| Crystal | Symmetry | Functional | Result |
|---|---|---|---|
| C7H6AgNO2 | Pna21 | r²SCAN+rVV10 shifted to the HSE06 gap | E_onset (direct absorption, α = 1/μm) 3.86 eV; calculated offset of the absorption onset above the band gap 0.18 eV; E_onset (direct absorption, α = 10/μm) 4.01 eV; direct absorption coefficient at 589 nm 0.00 per μm; theoretical maximum power conversion efficiency of a 0.5 μm thick solar cell from direct absorption 0.3 % |
| NaVO(PO4) (sodium vanadyl phosphate) | P21/c, #14 | r²SCAN+U shifted to the HSE06 gap | refractive index (589 nm, nearly ⊥ bc plane) 1.80; refractive index along the b axis at 589 nm 1.83; n (λ = 589 nm, E at 4° to c) 2.09 |
| AgAu3Zn6 | P21/m | DFT (r2SCAN) | V_zz(Ag) -2.20 ×10²¹ V/m²; η_Q(Ag) 0.57 |
| Sr4SbPO | I4mm, #107 | r²SCAN + SOC | valence-band spin splitting 0.00 meV; conduction band spin-splitting energy 0.00 meV |